Compound  Space group  Case  Theory  Computed lowest direct bandgap [eV]
AuScBrI₃  #1  -  r2SCAN+D3(BJ)  2.759
Bi₄SeSTe₄  #6  -  sX-LDA  0.830
HfCl₄  #13  +2% biaxial strain in the (001) plane, other dimensions held  rev-vdW-DF2  3.961
Ca₂LuAgTe₄  #10  -  PBEsol  0.750
AgZnNbO₄  #82  on the lattice of AgZnVO4  r2SCAN50  7.736
RhBiS  #198  at 3 GPa  HSEsol  1.282
HfPt₂Se₄Te₂  #8  +2% biaxial strain in the (001) plane, other dimensions held  HSE06+D3(BJ)  0.940
C₄Cl₃CoO₄Si  #146  -  DD-r2SCANH  7.480